Calculated properties

With transition-state theory on rev-vdW-DF2//r2SCAN+rVV10, we obtain for the reaction [C4H10O3Si]H* + Hf(NMe2)4 → [C4H10O3Si]Hf(NMe2)3* + HNMe2 (Hf(NMe2)4 = tetrakis(dimethylamido)hafnium) at a full inhibitor layer of butyltrihydroxysilane (bound by Si(nBu)(OH)3 → SiC4H11O3* + ½ H2; 5.1 per nm²), less one molecule per cell, on bare Ru(0001) (1.57 nm² cell, gas at 10 Pa) (remark: not checked against measurements; the reference layer relaxed to a lower form; with estimated vibrations) an Arrhenius activation energy of the reaction from the adsorbed state at 250 °C of 0.87 eV, a log10 of the first-order rate constant for reaction of the adsorbed species, in s⁻¹, at 250 °C of 0.3 and a log10 of the reactive sticking coefficient at 250 °C of -14.8. With rev-vdW-DF2//r2SCAN+rVV10, we obtain for the reaction CoCp(CO)2 → Co(C5H5)(CO)* + CO (CoCp(CO)2 = dicarbonyl(cyclopentadienyl)cobalt) on amorphous HfO2 surface with an OH density of 6.7 nm⁻² (1.19 nm² supercell) (remark: not checked against measurements; one patch of a glass that a learned potential made; other bonds change too) an adsorbed-product state energy with respect to the isolated reactants of 0.51 eV, a reaction energy to the fully separated products, referenced to the separated reactants of 0.72 eV and a gaseous product desorption energy of 0.21 eV. Calculations on AlCl3 adsorbed on a full inhibitor layer of aniline (bound by aniline → C6H6N* + ½ H2; 2.6 per nm²), less one molecule per cell, on clean Mo(110) (1.54 nm² supercell) with r2SCAN+rVV10 yield a minimum Cl(molecule)–Mo(surface) distance of 2.65 angstrom, a minimum Al(molecule)–Mo(surface) distance of 2.58 angstrom, a Δz of the precursor's Al from the undisturbed layer's top heavy atom, positive above it of -0.1 angstrom and a net Bader charge on the adsorbed molecule of -0.53 e. Calculations on the reaction [C12H28NSi]* + Ru(EtCp)2 → EtCp* + [C12H28NSi]Ru(EtCp)* (Ru(EtCp)2 = bis(ethylcyclopentadienyl)ruthenium) at a full inhibitor layer of (dimethylamino)dimethyl(octyl)silane (bound by SiMe2(nOct)(NMe2) → SiC12H28N* + ½ H2; 1.1 per nm²) on bare TiN(100) (1.78 nm² cell, gas at 10 Pa) with transition-state theory on rev-vdW-DF2//r2SCAN+rVV10 (remark: not checked against measurements; from a constrained structure, not a true saddle; its electronic state is in doubt; the final products' energy is unknown; with estimated vibrations) yield a log₁₀ of the net reaction rate per surface site (s⁻¹) at 150 °C, side reactions ignored of -56.5, a log₁₀ of the net reaction rate per surface site (s⁻¹) at 250 °C, side reactions ignored of -45.9 and a log₁₀ of the net reaction rate per surface site (s⁻¹) at 350 °C, side reactions ignored of -38.7. Calculations on the reaction Si-H* + RuCp2 → Si-Ru(C5H5)* + CpH (RuCp2 = bis(cyclopentadienyl)ruthenium) on α-cristobalite SiO2(101) slab with 4.9 Si-H terminations per nm² of surface (10 Pa gas pressure, 1.63 nm² cell) with transition-state theory on rev-vdW-DF2//r2SCAN+rVV10 (remark: not checked against measurements) yield an Ea,des of the gaseous product at 250 °C (Arrhenius) of 0.60 eV and a log10 of the first-order rate constant for desorption of the gaseous product in s⁻¹ at 250 °C of 11.2. Calculations on bis(2,4-dimethylpentadienyl)ruthenium adsorbed on a full inhibitor layer of butanethiol (bound by BuSH → C4H9S* + ½ H2; 6.1 per nm²), less one molecule per cell, on bare Cu(111) (1.48 nm² cell) with optB88-vdW//r2SCAN+rVV10 (remark: not checked against measurements) yield an E_ads of the molecule (negative = bound) of -0.83 eV. With transition-state theory on optB88-vdW//r2SCAN+rVV10, we obtain for tetrakis(dimethylamido)molybdenum adsorbed on disordered RuO2 adlayer on Ru(0001) with surface OH coverage of 3.8 per nm² (model of native RuOx on Ru) (10 Pa gas pressure, 1.57 nm² cell) (remark: not checked against measurements; includes a change of the surface's moments; includes a rearrangement of the surface; its electronic state is in doubt; one patch of a glass that a learned potential made) a log10 θ_mol,eq (fractional, non-reactive) at 250 °C of 0.0. With transition-state theory on optB88-vdW//r2SCAN+rVV10, we obtain for the reaction W(CO)6 → W(CO)5* + CO* at a full inhibitor layer of butanethiol (bound by BuSH → C4H9S* + ½ H2; 6.1 per nm²) on clean W(110) (10 Pa gas pressure, 1.48 nm² cell) (remark: not checked against measurements; from a constrained structure, not a true saddle; other bonds change too; the inhibitors move aside, over an unknown barrier; the top may be a constrained point on the way into the layer; with estimated vibrations) a log10 of the first-order rate constant for reaction of the adsorbed species, in s⁻¹, at 250 °C of -45.8.